Relaxed structures from a DFT study of K on Al's site in ScAl7N8 (Cm)

They can include metastable forms and reference structures, such as a clean host or a free molecule. Learned potentials proposed many of the starting structures, and made any amorphous part.

A periodic cell (Al27KN32Sc4, net moment 2 μB), relaxed in DD-RSH-CAM with forces of up to 0.25 eV/Å left:
64
Lattice="-5.0116 6.3218 5.4805 5.0116 6.3218 -5.4805 -5.0257 6.3218 -5.484" pbc="T T T"
Al 0.022 11.041 -8.178
N -0.646 9.446 -7.4
Al -2.537 9.477 -7.327
Al -2.462 12.629 -7.302
N -0.555 12.635 -7.286
Al -2.523 15.808 -7.321
K 0.037 6.44 -5.577
N 2.526 6.318 -5.47
N 2.065 9.436 -5.469
Al -4.98 9.471 -5.469
N -3.065 9.51 -5.476
Sc 0.014 9.521 -5.492
N -2.977 12.645 -5.479
Al -4.977 15.814 -5.465
N -3.07 15.776 -5.489
N -5.628 10.942 -4.552
Al -2.475 11.083 -4.554
Al -2.464 14.213 -4.554
N -5.622 14.329 -4.564
Al -2.664 7.914 -4.499
Al 2.679 7.916 -4.517
N -0.598 11.149 -4.522
N -5.483 8.027 -4.436
N -5.52 17.243 -4.443
N -0.815 8.158 -4.221
Al -4.981 14.316 -2.851
Al -4.981 10.951 -2.835
Al 0.031 11.061 -2.77
N -3.113 4.719 -2.658
Al 0.014 4.713 -2.7
N 1.94 4.75 -2.721
Al -4.998 7.922 -2.67
N 1.944 7.88 -2.734
N -3.08 11.054 -2.724
N -3.086 14.219 -2.725
N -3.121 7.917 -2.647
Al 0.047 7.906 -2.61
N -5.733 12.635 -2.334
N -0.523 12.637 -2.015
N -0.615 6.317 -1.917
N -5.663 9.504 -1.918
Al -7.622 12.642 -1.883
Al -2.387 12.638 -1.864
Al -2.426 3.145 -1.821
N -0.53 3.111 -1.775
Al -2.51 6.313 -1.825
Al -2.443 9.489 -1.797
N -0.534 9.517 -1.799
Al -4.987 6.325 0.03
N -3.032 6.315 0.03
Sc -0.01 6.308 0.012
Sc -5.028 9.496 0.029
N -2.947 9.51 0.014
Sc -0.148 12.631 -0.002
N -7.97 12.652 -0.013
Al -2.47 4.705 0.932
Al -2.471 7.934 0.93
N -5.61 7.793 0.957
Al -7.535 11.041 0.976
Al -2.374 11.033 0.966
N -5.744 10.89 1.163
N -3.102 4.715 2.722
Al -4.99 7.905 2.706
N -3.105 7.921 2.723

A periodic cell (Al27KN32Sc4, charge +2, net moment 4 μB), relaxed in DD-RSH-CAM:
64
Lattice="-5.0116 6.3218 5.4805 5.0116 6.3218 -5.4805 -5.0257 6.3218 -5.484" pbc="T T T"
Al -0.003 11.058 -8.171
N -0.663 9.466 -7.413
Al -2.543 9.466 -7.32
Al -2.467 12.643 -7.295
N -0.567 12.643 -7.282
Al -2.543 15.82 -7.32
N -2.881 6.321 -5.483
N 2.423 6.321 -5.472
N 2.044 9.449 -5.468
Al -5 9.47 -5.475
N -3.082 9.499 -5.477
Sc -0.004 9.547 -5.506
N -3.008 12.643 -5.487
Al -5 15.816 -5.475
N -3.082 15.787 -5.477
N -5.645 10.936 -4.558
Al -2.495 11.084 -4.565
Al -2.495 14.201 -4.565
N -5.645 14.35 -4.558
Al -2.625 7.939 -4.486
N -5.525 7.984 -4.476
Al 2.652 7.986 -4.482
N -0.618 11.161 -4.508
N -5.525 17.301 -4.476
N -0.781 8.139 -4.242
Al -4.99 10.951 -2.849
Al 0.008 11.065 -2.759
Al -4.99 14.335 -2.85
N -3.137 4.719 -2.662
N 1.933 4.754 -2.728
Al -5.015 7.906 -2.691
N -3.137 7.922 -2.662
N 1.933 7.888 -2.728
N -3.098 11.055 -2.731
N -3.098 14.231 -2.731
Al 0.042 4.725 -2.604
Al 0.042 7.916 -2.604
N -5.71 12.643 -2.319
N -0.571 12.643 -1.953
N -0.628 6.321 -1.934
N -5.675 9.498 -1.933
Al -7.585 12.643 -1.907
Al -2.423 12.643 -1.945
Al -2.454 3.149 -1.812
N -0.55 3.125 -1.799
Al -2.533 6.321 -1.827
Al -2.454 9.493 -1.812
N -0.55 9.517 -1.799
Al -5.001 6.321 0.034
N -3.047 6.321 0.025
Sc -0.044 6.321 0.02
Sc -5.015 9.416 -0.026
N -2.967 9.515 0.012
Sc -10.011 12.643 -0.016
K -4.996 12.642 -0.036
Al -2.489 4.72 0.936
Al -2.489 7.922 0.936
N -5.63 7.802 0.973
Al -7.637 11.025 0.995
Al -2.36 10.978 0.999
N -5.793 10.824 1.239
N -3.121 4.729 2.733
Al -5.004 7.899 2.722
N -3.121 7.913 2.733

A periodic cell (Al27KN32Sc4, charge +1, net moment 3 μB), relaxed in DD-RSH-CAM:
64
Lattice="-5.0116 6.3218 5.4805 5.0116 6.3218 -5.4805 -5.0257 6.3218 -5.484" pbc="T T T"
Al 0.014 11.044 -8.165
N -0.644 9.452 -7.399
Al -2.525 9.473 -7.327
Al -2.454 12.643 -7.304
N -0.553 12.643 -7.289
N 2.516 6.321 -5.472
N 2.067 9.445 -5.469
Al -4.981 9.478 -5.47
N -3.066 9.51 -5.484
Sc 0.019 9.524 -5.497
N -2.982 12.643 -5.487
Al -4.981 15.807 -5.47
N -3.066 15.775 -5.484
N -5.623 10.952 -4.558
Al -2.472 11.085 -4.558
Al -2.472 14.2 -4.558
N -5.623 14.334 -4.558
Al -2.662 7.921 -4.5
Al 2.671 7.924 -4.52
N -0.594 11.151 -4.527
N -5.488 8.033 -4.448
N -5.488 17.252 -4.448
N -0.805 8.131 -4.24
Al -4.973 10.962 -2.845
Al 0.033 11.066 -2.774
Al -4.973 14.324 -2.845
N -3.121 4.719 -2.652
N 1.946 4.755 -2.734
Al -4.997 7.919 -2.685
N -3.12 7.922 -2.652
N 1.946 7.887 -2.734
N -3.079 11.059 -2.73
N -3.079 14.226 -2.73
Al 0.054 4.724 -2.615
Al 0.054 7.918 -2.615
N -5.718 12.643 -2.306
N -0.527 12.643 -2.02
N -0.612 6.321 -1.936
N -5.656 9.511 -1.919
Al -7.614 12.643 -1.887
Al -2.394 12.643 -1.87
Al -2.438 3.145 -1.812
N -0.532 3.123 -1.802
Al -2.517 6.321 -1.826
Al -7.537 9.491 -1.847
Al -2.439 9.497 -1.812
N -0.532 9.519 -1.802
Al -4.984 6.321 0.025
N -3.031 6.321 0.025
Sc -0.016 6.321 0.011
Sc -4.993 9.439 -0.016
N -2.944 9.519 0.012
N -7.954 12.643 -0.007
K -4.994 12.643 -0.031
Sc -0.155 12.643 -0.014
Al -2.468 4.712 0.933
Al -2.468 7.929 0.933
N -5.606 7.812 0.953
Al -7.674 11.042 0.98
Al -2.341 11.039 0.96
N -5.816 10.833 1.241
N -3.099 4.72 2.724
Al -4.979 7.897 2.707
N -3.099 7.921 2.724

A periodic cell (Al27KN32Sc4, net moment 2 μB), relaxed in HSE06 with forces of up to 0.11 eV/Å left:
64
Lattice="-5.0116 6.3218 5.4805 5.0116 6.3218 -5.4805 -5.0257 6.3218 -5.484" pbc="T T T"
Al 0.025 11.037 -8.176
N -0.644 9.442 -7.4
Al -2.535 9.476 -7.329
Al -2.464 12.624 -7.304
N -0.556 12.628 -7.288
Al -2.525 15.804 -7.323
K 0.044 6.439 -5.585
N 2.526 6.32 -5.474
N 2.06 9.435 -5.467
Al -4.979 9.47 -5.474
N -3.064 9.508 -5.481
Sc 0.01 9.521 -5.492
N -2.982 12.636 -5.482
Al -4.972 15.814 -5.468
N -3.067 15.775 -5.49
N -5.63 10.938 -4.552
Al -2.475 11.076 -4.553
Al -2.462 14.208 -4.561
N -5.626 14.328 -4.571
Al -2.665 7.912 -4.501
Al 2.679 7.917 -4.517
N -0.596 11.148 -4.527
N -5.478 8.024 -4.436
N -5.515 17.242 -4.444
N -0.815 8.153 -4.221
Al -4.977 14.315 -2.855
Al -4.984 10.955 -2.833
Al 0.029 11.053 -2.772
N -3.109 4.716 -2.662
Al 0.016 4.708 -2.704
N 1.941 4.746 -2.728
Al -5.002 7.916 -2.663
N 1.947 7.875 -2.736
N -3.083 11.055 -2.724
N -3.082 14.219 -2.731
N -3.124 7.912 -2.648
Al 0.051 7.902 -2.611
N -5.732 12.639 -2.34
N -0.521 12.632 -2.016
N -0.611 6.312 -1.92
N -5.664 9.504 -1.919
Al -7.621 12.641 -1.888
Al -2.387 12.639 -1.87
Al -2.428 3.143 -1.819
N -0.528 3.108 -1.778
Al -2.508 6.31 -1.828
Al -2.446 9.486 -1.805
N -0.535 9.512 -1.799
Al -4.984 6.324 0.024
N -3.032 6.311 0.025
Sc -0.015 6.302 0.012
Sc -5.028 9.486 0.032
N -2.945 9.513 0.008
Sc -0.148 12.624 -0.005
N -7.966 12.65 -0.018
Al -2.475 4.705 0.932
Al -2.479 7.931 0.922
N -5.608 7.788 0.959
Al -7.533 11.042 0.971
Al -2.371 11.035 0.961
N -5.737 10.891 1.154
N -3.105 4.711 2.722
Al -4.987 7.903 2.706
N -3.101 7.922 2.718

A periodic cell (Al27KN32Sc4, net moment 2 μB), relaxed in DD-RSH-CAM with forces of up to 0.11 eV/Å left:
64
Lattice="-5.0116 6.3218 5.4805 5.0116 6.3218 -5.4805 -5.0257 6.3218 -5.484" pbc="T T T"
Al 0.01 11.046 -8.145
N -0.653 9.459 -7.4
Al -2.525 9.48 -7.323
Al -2.461 12.661 -7.306
N -0.555 12.657 -7.287
Al -2.535 15.809 -7.33
N 2.53 6.32 -5.474
Sc 4.86 6.338 -5.483
Al -4.974 9.472 -5.465
N -3.068 9.512 -5.489
N 2.067 9.45 -5.47
N -2.98 12.648 -5.483
Al -4.98 15.814 -5.471
N -3.065 15.777 -5.48
Sc -0.016 9.479 -5.448
N -5.625 10.959 -4.57
Al -2.46 11.079 -4.56
Al -2.474 14.206 -4.553
N -5.627 14.345 -4.552
Al -2.518 7.923 -4.508
Al 2.643 7.928 -4.519
N -0.596 11.176 -4.52
N -5.516 8.045 -4.443
N -5.479 17.259 -4.435
N -0.728 8.076 -4.323
Al -4.978 10.968 -2.857
Al 0.025 11.062 -2.774
Al -4.984 14.332 -2.834
N 1.945 4.765 -2.735
Al -4.986 7.927 -2.698
N -3.111 7.926 -2.662
Al 0.012 7.933 -2.705
N 1.94 7.895 -2.727
N -3.083 11.065 -2.73
N -3.083 14.23 -2.723
N -3.125 4.728 -2.649
Al 0.049 4.737 -2.608
N -5.732 12.646 -2.333
N -0.521 12.652 -2.016
N -0.614 6.328 -1.923
N -5.656 9.521 -1.921
Al -7.623 12.645 -1.886
Al -2.386 12.646 -1.87
N -0.535 3.127 -1.797
Al -2.444 3.155 -1.802
Al -2.51 6.331 -1.828
Al -2.425 9.498 -1.819
N -0.527 9.534 -1.776
K -4.967 12.52 -0.101
Al -4.987 6.318 0.027
N -3.033 6.33 0.026
Sc -0.012 6.339 0.008
Sc -4.997 9.439 -0.015
N -2.948 9.528 0.014
N -7.969 12.634 -0.015
Al -2.476 4.709 0.923
Al -2.47 7.936 0.933
N -5.608 7.816 0.955
Al -2.33 11.046 0.965
Al -7.676 11.05 0.98
N -5.826 10.807 1.257
N -3.101 4.721 2.719
Al -4.983 7.907 2.71
N -3.105 7.929 2.722
